Calculated properties

Within r2SCANh, W2Sb2O9 in Pbcn is found to have a magnetization M of 0.00 μB/atom.
BaZnO2 in P3121 was studied in HSE, where its heat of formation equals -2.11 eV atom⁻¹.
Na2AuBi in Cmcm, #63 was studied in rev-vdW-DF2, where its magnetization M equals 0.00 μB/atom.
MgV4O10 in P-1, #2 was studied in Boltzmann equation in the hybrid HSE06 (remark: without scattering by spins), where its ratio of κ_L along the most conductive direction to that along the least conductive at 300 K (Boltzmann transport, HSE06) equals 1.50, its HSE06 Boltzmann-transport lattice thermal conductivity κ_l along the poorest-conducting direction at 300 K equals 5.44 W/m-K and its average lattice thermal conductivity at 300 K (HSE06) equals 6.99 W/m-K.
Within HSE, CsPd2O3 in R-3m, #166 is found to have an atomic volume of 18.6 Å³/atom.
CaB2C6 in Fmm2, #42 was studied in GW (G0W0@r2SCAN), where its computed band gap equals 1.04 eV.
Within HSE, AuScO2 in P63/mmc, #194 is found to have a computed band gap of 3.01 eV.
LaCdAl in C2/m, #12 was studied in r²SCAN, where its ρ(300 K) for 8 nm × 8 nm wire (r2SCAN, SOC-corrected where applicable) equals 77.7 μΩ cm, its electron mean free time in the Drude model at 300 K equals 13.4 fs, its Ziman resistivity ρ_e-ph at T = 77 K (r²SCAN plus SOC correction, if any) equals 10.94 μΩ cm, its unscreened plasma frequency ω_p from the r²SCAN functional equals 2.48 eV, its d ln ρ_e-ph/dT at T = 300 K (r2SCAN, SOC-corrected where applicable) equals 0.353 % per K and its ρ_max/ρ_min over directions (r2SCAN, SOC-corrected where applicable) equals 1.88.
Within derived from AMSET without the carriers' screening of phonons (r2SCAN's bands fitted to HSE06's, with spin-orbit coupling), and from the phonons' Boltzmann equation (r2SCAN), Ca3SnSe4 in P4/mmm, #123 is found to have a peak n-type ZT at 600 K with the lattice thermal conductivity scaled from 300 K of 0.227.
CaPd4Ge2 in P42/mnm, #136 (element: Pd) was studied in r2SCAN, harmonic, where its frequency of the lowest-lying optic mode at the Brillouin-zone centre (r²SCAN, imaginary taken as negative) equals 75 cm^-1, its ω_max(Γ) (r2SCAN, no LO-TO splitting) equals 226 cm^-1, its lowest r2SCAN vibrational frequency among modes that double the unit cell (negative for an imaginary mode) equals 44 cm^-1, its frequency of the leading phonon instability in r²SCAN (negative, 0 if no mode is unstable) equals 0 cm^-1, its max. phonon freq. (r2SCAN) equals 237 cm^-1 and its mode-averaged phonon frequency ω_avg from the r2SCAN meta-GGA equals 145 cm^-1.
Within r2SCAN+rVV10, Ti3SnO in Cmcm, #63 is found to have a heat of formation of -1.36 eV atom⁻¹.
A (10-14) slab of HoAu3Ga7 in R-3c, #167 was studied in r2SCAN+rVV10, where its surface energy equals 1.24 J m⁻².
CsP3O8 in P-3, #147 was studied in r²SCAN, where its ρ_calc equals 3.53 g/cm3, its energy above the lowest-energy combination of other phases equals 10 meV/atom and its cohesive energy of the solid equals 5.05 eV atom⁻¹.
Within phonons at Γ and the response to a field (r2SCAN+rVV10), Zn2Si2SbAs3 in C2, #5 is found to have a DC dielectric constant specified in the AMSET settings of 13.4 and a ħω_po of 33 meV.
Mg2NiNb2O8 in C2/c, #15 was studied in r2SCAN+U, where its minimum optical phonon frequency at q = 0 equals 108 cm^-1.
Ca4YO(BO3)3 in Cm, #8 was studied in r²SCAN, where its B_0 equals 109 GPa.